| Crystal | Space group | Case | Method | Remark | Magnetic moment per atom [Bohr magnetons per atom] |
|---|---|---|---|---|---|
| TaTiCo₆ | Pmm2, No. 25 | - | r²SCAN+rVV10 | doubtful | 0.88 |
| Zr₂VN₃ | Immm, No. 71 | (010) surface, d_slab = 8.9 Å | r²SCAN | - | 0.28 |